{"formula": "reaction Rh(hfac)(CO)2* → Rh(hfac)(CO)* + CO* on Rh(111) precovered with 5.7 CO per nm²", "case": "1.57 nm² cell, hfac: hexafluoroacetylacetonate", "xc": "harmonic transition-state theory on RPBE//rev-vdW-DF2", "remark": "may be too fast, as any rise to the separated fragments isn't counted; the reactant is unbound in this method, so this means little", "log10 of the forward rate constant in s⁻¹ at 200 °C": 13.0, "log10 of the forward rate constant in s⁻¹ at 300 °C": 13.1, "log10 of the forward rate constant in s⁻¹ at 400 °C": 13.1}
{"formula": "reaction N₂O* → N₂* + O* on Ru(0001) precovered with 1.3 hfac per nm²", "case": "1.59 nm² cell, hfac: hexafluoroacetylacetonate", "xc": "harmonic transition-state theory on RPBE//rev-vdW-DF2", "log10 of the forward rate constant in s⁻¹ at 200 °C": 10.3, "log10 of the forward rate constant in s⁻¹ at 300 °C": 10.7, "log10 of the forward rate constant in s⁻¹ at 400 °C": 11.0, "log10 of the reverse rate constant in s⁻¹ at 300 °C, per site at unit coverages": -17.1, "log10(sr) at 300 °C, with sr the reactive sticking coefficient without blocking by the layer": -5.0}
{"formula": "conversion of adsorbed CpIr(cod) into adsorbed CpIr(cyclo[CCH₂CH₂CHCHCH₂CH₂CH]) plus adsorbed H on iridium (211)", "case": "cod: 1,5-cyclooctadiene", "xc": "harmonic transition-state theory on optB88-vdW//rev-vdW-DF2", "remark": "the same calculation in rev-vdW-DF2 missed its lab check on barriers; an adsorbate's ring lies on the surface, and has nearly left its metal; the barrier may be far too high, as the path may not begin at the reactant's lowest pose", "log10 of the forward rate constant in s⁻¹ at 200 °C": 2.2, "log10 of the forward rate constant in s⁻¹ at 300 °C": 4.1, "log10 of the forward rate constant in s⁻¹ at 400 °C": 5.4}
{"formula": "the reaction MoF6* → MoF5* + F* on Mo(321) precovered with 5.4 CH3 per nm²", "case": "1.11 nm² cell", "xc": "harmonic transition-state theory on r2SCAN+rVV10//rev-vdW-DF2", "remark": "the same calculation in rev-vdW-DF2 missed its lab check on clean surfaces' barriers; it may split as it lands; may be too fast, as any rise to the separated fragments isn't counted; further bonds break past the saddle", "log10 of the forward rate constant in s⁻¹ at 200 °C": 12.5, "log10 of the forward rate constant in s⁻¹ at 300 °C": 12.5, "log10 of the forward rate constant in s⁻¹ at 400 °C": 12.5}